Computed values

## pristine (001) facet of m-HfO2, surface Hf atom (bonded to 4 O, and to 2 O of the adsorbate; 0.8 Å below the adsorbate-free surface's top heavy atom) beside reacted acetylacetone (enol) (split into C5H7O2 (on Hf) and H (on O)), coverage 0.95 per nm²
r2SCAN+rVV10 results
remark: the surface is metastable, as it has a lower form; other products may be lower
smallest bonded Hf–O distance: 1.92 Å
longest Hf–O bond length: 2.19 Å
minimum Hf–O bond distance to the adsorbed species: 2.14 Å
maximum Hf–O bond distance to the adsorbate: 2.20 Å